DFT results

Crystal, Space group, System, Method, Result
In₄GaP₄As, Imm2, "(100) surface plane, 8.2 Å thick layer", HSEsol, calculated minimum direct energy gap 1.770 eV
Mo₂C (dimolybdenum carbide), Pnnm, "(110) surface plane, 10.4 Å thick layer", DFT-r2SCAN, electronic density of states near the Fermi level (within about 0.2 eV) 0.594 states/eV per atom
Sr₂Pb, Pnma, "(001) surface plane, 20.2 Å thick layer", SevenNet-0 (machine-learned potential), surface energy 0.42 J/m2
BaPd₂P₄, I4/mmm, -, r²SCAN-L, average volume per atom 20.2 Å3/atom